DFT results

According to r2SCAN meta-GGA, CaMgAl in Imma, #74 has a share of sunlight that a flat surface absorbs of 30 %, a plasmonic quality −ε1/ε2 at 350 nm of 0.66, a reflectance at 350 nm of 55 %, a transmittance of daylight through a film 10 nm thick of 33 % and a contrast of the reflectance between polarisations at 350 nm of 8 points.
According to r2SCAN meta-GGA, AlSbO4 in Cmmm has a density of 5.77 g/cm³ and a cohesive energy of 5.22 eV/atom.
At the HSE06 hybrid DFT level, Na2C2O4 in Fddd, #70 shows a calculated least direct gap of 5.36 eV.
According to r2SCAN meta-GGA, Pd2O3F2 in C2/m, #12 has an energy of formation of -0.76 eV/atom.